Calculated properties

[rev-vdW-DF2//r2SCAN+rVV10] HF/β-Ga2O3(010) (reconstructed, initially bare, HF coverage 7.3 nm⁻²), reaction HF(g) → HF(surface, split or whole), surface unit cell of 1.37 nm² (remark: not checked against measurements; a rebuilt layer, which a real surface needn't reach): integral reaction energy at this coverage, averaged from zero coverage = -1.60 eV, average reaction energy from 5.1 per nm² to this coverage = -1.18 eV
[RPA@PBEsol//r2SCAN+rVV10] rearranged m-HfO2(001) slab with HF adsorbed on the bare surface at an areal density of 0.9 nm⁻², reaction HF(g) → HF(surface, split or whole), surface unit cell of 1.05 nm² (remark: not checked against measurements): integral reaction energy at this coverage, averaged from zero coverage = -2.66 eV
[r2SCAN+rVV10] NH2/NH-terminated β-Si3N4(0001) (6.0/6.0 per nm²) after swapping 6.0 NH2 per nm² for F, reaction NH2(surface) + HF(g) → F(surface) + NH3(g), surface unit cell of 1.50 nm² (remark: not checked against measurements): integral reaction energy at this coverage, averaged from zero coverage = -1.01 eV, average reaction energy from 4.0 per nm² to this coverage = -0.93 eV
[RPBE//r2SCAN+rVV10] TiN(111), with a full layer of O in the places of the next N, after adsorbing 9.7 Cl per nm², reaction HCl(g) → Cl(surface) + 1/2 H2(g), 0.93 nm² cell (remark: not checked against measurements; a rebuilt layer, which a real surface needn't reach): integral reaction energy at this coverage, averaged from zero coverage = -0.22 eV
[RPBE//r2SCAN+rVV10] Br-adsorbed Mo(110) (θ = 14.3 Br/nm², initially adsorbate-free surface), reaction HBr(g) → Br(surface) + 1/2 H2(g), surface unit cell of 0.84 nm² (remark: r2SCAN+rVV10 missed its lab check; a rebuilt layer, which a real surface needn't reach): integral reaction energy at this coverage, averaged from zero coverage = -0.63 eV
[rev-vdW-DF2//r2SCAN+rVV10] Si(111):H (one H per top Si atom) after 0.9 nm⁻² of the H is displaced by Br, reaction H(surface) + HBr(g) → Br(surface) + H2(g), surface unit cell of 1.15 nm² (remark: r2SCAN+rVV10 missed its lab check on metals): integral reaction energy at this coverage, averaged from zero coverage = -0.96 eV
[r2SCAN+rVV10] F-adsorbed Cu(110) (θ = 22.3 F/nm², initially adsorbate-free surface), reaction HF(g) → F(surface) + 1/2 H2(g), surface unit cell of 0.72 nm² (remark: this method missed its lab check; a rebuilt layer, which a real surface needn't reach): integral reaction energy at this coverage, averaged from zero coverage = -0.15 eV
[RPBE//r2SCAN+rVV10] Ge(111):H (one H per top Ge atom) after 0.8 nm⁻² of the H is displaced by I, reaction H(surface) + 1/2 I2(g) → I(surface) + 1/2 H2(g), surface unit cell of 1.25 nm² (remark: r2SCAN+rVV10 missed its lab check on metals): integral reaction energy at this coverage, averaged from zero coverage = -0.83 eV